Computed values

r²SCAN+rVV10 run on Si(111) with each topmost Si atom capped by a single H, band of the rock of CH3 bonded to Si (the highest in wavenumber of 3 such; 3 modes per cell) at the reacting site after the step Si-H* + SiMe3(NMe2) → Si-SiMe3* + HNMe2, cell covering 1.2 square nanometres (remark: the product may have lower forms) finished: intensity-weighted centroid of the harmonic frequencies = 850 1/cm, harmonic freq. (deuterated, H → D) = 712 1/cm
r²SCAN+rVV10 run on bare Ru(0001), band of the rock of CH3 bonded to O (mixed with the up-and-down vibration of H bonded to three Ru; 2 modes per cell) at the reacting site before the step OMe* + H* → MeOH (earlier: MeOH dissociates at a bond to H), 1.0 nm² cell (remark: such values missed their lab check in r2SCAN+rVV10) finished: intensity-weighted centroid of the harmonic frequencies = 1155 1/cm, harmonic freq. (deuterated, H → D) = 901 1/cm
RPBE at r²SCAN's lattice run on monoclinic hafnium oxide, nearest-neighbor Si_Hf–N_i pair, charge +1, C1 symmetry, local vibrational mode: the 2nd highest of 4, mainly a stretch of O-Si (remark: its lab check passed, but had no case like this) finished: harmonic vibrational frequency = 956 1/cm
r²SCAN run on wurtzite aluminum nitride, point defect C_i, charge +4, C3v symmetry, local vibrational mode: the highest of 2, 2-fold degenerate finished: harmonic vibrational frequency = 1244 1/cm, harmonic frequency from the reduced set of displacements used to compare functionals = 1246 1/cm, harmonic wavenumber ν̃ with the defect's carbon-12 atom replaced by carbon-13 = 1210 1/cm
r²SCAN run on α-quartz silica [P3221, No. 154], nearest-neighbor Va_Si–H_i pair, charge -3, C1 symmetry, local vibrational mode: the 3rd highest of 3, a bend or wag of H across its bond to O, in a phonon gap (remark: its lab check passed, but had no case like this; may depend on the cell's size and k-points) finished: harmonic vibrational frequency = 1028 1/cm
r²SCAN run on 4H-silicon carbide, nearest-neighbor N_i–N_i pair, 4H polytype, charge -2, Cs symmetry, local vibrational mode: the highest of 6 found about its light atoms (remark: further local modes may be missing) finished: harmonic vibrational frequency = 1241 1/cm, ω_harm (¹⁴N → ¹⁵N at both defect N sites) = 1214 1/cm, harmonic frequency with ¹³C replacing one ¹²C atom 1.44 Å from the defect's N = 1229 1/cm
GGA-PBEsol run on hydroxylated α-Al2O3(0001) surface with 15.3 bridging OH groups per nm², band of the bend of OH bonded to two Al (the highest in wavenumber of 3 such; one mode per cell) at the reacting site after the step O-H* + SiMe3(NMe2) → O-SiMe3* + HNMe2, cell covering 1.4 square nanometres (remark: such values missed their lab check in r2SCAN+rVV10; the product may have lower forms) finished: harmonic frequency = 1081 1/cm
ωB97X-D3(BJ) run on gaseous VH2, name: vanadium dihydride finished: harmonic normal-mode frequency no. 1 of 3 counted from the lowest = 546 1/cm, harmonic normal-mode frequency no. 2 of 3 counted from the lowest = 1607 1/cm, harmonic normal-mode frequency no. 3 of 3 counted from the lowest = 1657 1/cm
r²SCAN run on zinc-blende indium phosphide [F-43m, No. 216], point defect P_In, charge +2, Td symmetry, local vibrational mode: the 2nd highest of 2 found about its light atoms, mostly of atoms other than the defect's P, 3-fold degenerate, in a phonon gap (remark: its lab check passed, but had no case like this; further local modes may be missing) finished: harmonic vibrational frequency = 258 1/cm, harmonic frequency calculated in the 64-atom host supercell with one k-point = 257 1/cm
GGA-PBEsol run on clean Si0.75Ge0.25(001)-2×1, band of the antisymmetric deformation of GeH3 bonded to Si (2 modes per cell) at the reacting site after the step GeH4(g) → GeH3* + H* (at the two atoms of one dimer (bare Si and bare Si)), cell covering 2.4 square nanometres (remark: the product may have lower forms) finished: intensity-weighted centroid of the harmonic frequencies = 841 1/cm
r²SCAN run on beta-Si3N4 [P63/m], C on Si's site next to Ti on Si's site, charge -2, C1 symmetry, local vibrational mode: the highest of 2 found about its light atoms, mainly a stretch of N-C (remark: the ground state's spin is unsure; the defect has a further local mode, which wasn't calculated; further local modes may be missing) finished: harmonic vibrational frequency = 1194 1/cm, harmonic wavenumber ν̃ with the defect's carbon-12 atom replaced by carbon-13 = 1182 1/cm, harmonic wavenumber after ¹⁴N → ¹⁵N isotope substitution at an N site 1.41 Å from the defect C atom = 1170 1/cm
r²SCAN+rVV10 run on clean GaN(10-10), band of the bend of NH bonded to three Ga (2 modes per cell) at the reacting site after the step H2O(g) → OH* + H* (at two bonded surface atoms (bare Ga and bare N)), cell covering 1.3 square nanometres (remark: the product may have lower forms) finished: intensity-weighted centroid of the harmonic frequencies = 940 1/cm, harmonic freq. (deuterated, H → D) = 735 1/cm
GGA-PBEsol run on Ge(111) with each topmost Ge atom capped by a single H, band of the antisymmetric Hf-Cl stretch of Cl bonded to Hf (2 modes per cell) at the reacting site after the step Ge-H* + HfCl4 → Ge-HfCl3* + HCl, cell covering 1.2 square nanometres (remark: the product may have lower forms) finished: intensity-weighted centroid of the harmonic frequencies = 394 1/cm
ωB97X-D3(BJ) run on gaseous TeO2Cl⁻, singlet, anion of: chlorodioxotellurium finished: harmonic normal-mode frequency no. 1 of 6 counted from the lowest = 162 1/cm, harmonic normal-mode frequency no. 2 of 6 counted from the lowest = 194 1/cm, harmonic normal-mode frequency no. 3 of 6 counted from the lowest = 283 1/cm, harmonic normal-mode frequency no. 4 of 6 counted from the lowest = 308 1/cm, harmonic normal-mode frequency no. 5 of 6 counted from the lowest = 874 1/cm, harmonic normal-mode frequency no. 6 of 6 counted from the lowest = 875 1/cm